alpha-Al2O3 [#167], F-Zr pair (F_O–Zr_Al), charge -2, atom: F with 2 Al at 1.81 to 1.93 Å, 5 O at 2.17 to 2.36 Å and 1 Zr at 2.20 Å, part of the defect by HSE06 ΔSCF on r2SCAN geometries (remark: such values missed their lab check, which had only other elements) => F 1s binding energy minus that of fluorine substituting for oxygen in charge state +1 -4.34 eV
fluorinated monoclinic HfO2(-111) with a surface F density of 18.3 × 10¹⁴ cm⁻², F atom (in a molecule with no bond to the surface; bonded to Cl; F-Cl 1.60 Å) of intact adsorbed ClF3, surface coverage 0.76 nm⁻² by r2SCAN ΔSCF on r2SCAN+rVV10 geometries (remark: not checked against measurements; the surface is metastable, as it has a lower form; partly dissociated, with a bond stretched by over 18%; a bond of the surface opens; less sure, as electrons probably drifted into a level that the hole pulls down) => F 1s XPS chemical shift with respect to the F atom of gas-phase ClF3 that is bound to Cl and lies 1.61 Å from its non-hydrogen neighbour -0.24 eV, final-state (screening) part of the F 1s shift (relative to F bonded to Cl in gaseous ClF3, 1.61 Å from its heavy neighbour) -1.73 eV